DFT results

a dielectric-dependent hybrid + SOC run on β-Al₀.₂₅In₀.₅Ga₁.₂₅O₃/β-Al₀.₇₅In₀.₅Ga₀.₇₅O₃ heterojunction, (010) orientation, at the in-plane lattice constant of β-Al₀.₂₅In₀.₅Ga₁.₂₅O₃ finished: ΔE_c (second layer relative to the first layer) = 0.275 eV, computed bandgap of the first layer = 4.54 eV, computed bandgap of the second layer = 4.89 eV
HSE06 + SOC run on Zn₀.₆₈₇₅Mg₀.₃₁₂₅Se₀.₅₆₂₅Te₀.₄₃₇₅/ZnSeTe (Te content 93.75%) heterojunction, (001) orientation, at the in-plane lattice constant of ZnSe₀.₃₇₅Te₀.₆₂₅ finished: ΔE_c (second layer relative to the first layer) = 0.484 eV, ΔE_v (first layer relative to the second layer) = -0.623 eV, computed bandgap of the first layer = 2.09 eV, computed bandgap of the second layer = 1.95 eV
HSE06 + SOC run on GaAs/InGaAs (In content 50%) heterojunction, (001) orientation, at the in-plane lattice constant of In₀.₁₈₇₅Ga₀.₈₁₂₅As finished: ΔE_c (second layer relative to the first layer) = -0.295 eV, ΔE_v (first layer relative to the second layer) = -0.0627 eV, computed bandgap of the first layer = 1.10 eV, computed bandgap of the second layer = 0.742 eV
HSE06 + SOC run on ZnCdSe (Zn content 56.25%)/Zn₀.₆₈₇₅Cd₀.₃₁₂₅S₀.₃₁₂₅Se₀.₆₈₇₅ heterojunction, (001) orientation, at the in-plane lattice constant of Zn₀.₆₂₅Cd₀.₃₇₅Se finished: ΔE_c (second layer relative to the first layer) = 0.132 eV, ΔE_v (first layer relative to the second layer) = 0.0759 eV, computed bandgap of the first layer = 1.80 eV, computed bandgap of the second layer = 2.01 eV
HSE06 + SOC run on In₀.₃₁₂₅Al₀.₀₆₂₅Ga₀.₆₂₅As/In₀.₁₂₅Al₀.₇₅Ga₀.₁₂₅As heterojunction, (110) orientation, at the in-plane lattice constant of GaAs finished: ΔE_c (second layer relative to the first layer) = 0.304 eV, ΔE_v (first layer relative to the second layer) = 0.462 eV, computed bandgap of the first layer = 1.03 eV, computed bandgap of the second layer = 1.80 eV
a dielectric-dependent hybrid + SOC run on CaZrO₃/Ca₀.₅Pb₀.₅SnO₃ heterojunction, (001) orientation, at the in-plane lattice constant of Ca₀.₅Pb₀.₅SnO₃ (remark: this method failed a lab check: barrier for electrons) finished: ΔE_c (second layer relative to the first layer) = -1.66 eV
HSE06 + SOC run on AlGaP (Al content 75%)/GaP heterojunction, (110) orientation, at the in-plane lattice constant of GaP finished: ΔE_c (second layer relative to the first layer) = 0.453 eV, ΔE_v (first layer relative to the second layer) = -0.431 eV, computed bandgap of the first layer = 2.20 eV, computed bandgap of the second layer = 2.22 eV
HSE06 + SOC run on SiGe (Ge content 9.375%)/SiGe (Ge content 3.125%) heterojunction, (110) orientation, at the in-plane lattice constant of Si finished: ΔE_c (second layer relative to the first layer) = -0.0153 eV, ΔE_v (first layer relative to the second layer) = 0.0711 eV, computed bandgap of the first layer = 1.04 eV, computed bandgap of the second layer = 1.09 eV